Simulation summary

Pd2Si (space group P-62m), free-standing [0001] NW (diameter 0.96 nm), 18 atoms per repeat, as Pd12Si6, 300 K, current along the wire | r2SCAN meta-GGA (remark: not checked against measurements) | ballistic conductance (Fermi level shifted by -0.2 eV) 5.56 G₀ | ballistic conductance (Fermi level shifted by -0.1 eV) 6.28 G₀ | ballistic conductance (Fermi level shifted by +0.1 eV) 4.96 G₀ | ballistic conductance (Fermi level shifted by +0.2 eV) 5.23 G₀
WC (space group P-6m2), free-standing [2-1-10] NW (diameter 1.21 nm), 32 atoms per repeat, as W16C16, 300 K, current along the wire | r2SCAN meta-GGA (remark: not checked against measurements; magnetic here, unlike the bulk, perhaps spuriously; functionals differ widely on its moments; its moments gain little, and may vanish with more k-points) | ballistic conductance 7.29 G₀ | ballistic conductance per cross-sectional area 0.492 ×10¹⁵ S/m² | ratio to the bulk's ballistic conductance per area 1.86 | ratio to the bulk's conductivity (at the same constant relaxation time) 1.49 | share of the ballistic conductance in the majority spin channel 51 %